{"formula": "Ge₃Ni₂O₈ (110) surface", "sg": "C2/m", "case": "film thickness 9.8 Å", "xc": "DFT-HSE06", "ionization potential [eV]": 7.73}